Calculated properties

r2SCAN predicts that YPaO₄ (I4₁/amd) (+4.5% (001) biaxial strain) (remark: without LO-TO splitting) has a highest Γ-point phonon frequency of 634 cm-1.
PBE+D3(BJ) predicts that HfSSe (P3m1) (remark: without LO-TO splitting) has a highest Γ-point phonon frequency of 304 cm-1.